Simulation summary

Task: estimate the HSE06 hybrid DFT result for Nb<sub>3</sub>B<sub>4</sub> (Immm) (remark: not checked against measurements).
Answer: ballistic-limit conductance per cross-sectional area, current crossing the (111) plane 0.719 ×10¹⁵ S/m² and average Sharvin conductance per unit area over all plane orientations 0.702 ×10¹⁵ S/m²

Task: estimate the LAK result for Li<sub>2</sub>Sn<sub>5</sub> (P4/mbm) (r2SCAN-optimized geometry).
Answer: ballistic-limit conductance per cross-sectional area, current crossing the (001) plane 0.623 ×10¹⁵ S/m², ballistic-limit conductance per cross-sectional area, current crossing the (100) plane 0.675 ×10¹⁵ S/m², ballistic-limit conductance per cross-sectional area, current crossing the (110) plane 0.615 ×10¹⁵ S/m², ballistic-limit conductance per cross-sectional area, current crossing the (101) plane 0.653 ×10¹⁵ S/m² and ballistic-limit conductance per cross-sectional area, current crossing the (111) plane 0.676 ×10¹⁵ S/m²